Simulation summary

According to r2SCAN+rVV10, CuSb (P63/mmc) has a top edge of the filled d states of -2.61 eV.
At the r2SCAN+rVV10 level, PtPb3Bi (P42/mnm) shows a top edge of the filled d states of -1.69 eV.
According to r2SCAN meta-GGA, PtInSn (F-43m) has a top edge of the filled d states of -2.20 eV.
According to r2SCAN+rVV10, PtZn3Al (P213) has a top edge of the filled d states of -2.88 eV.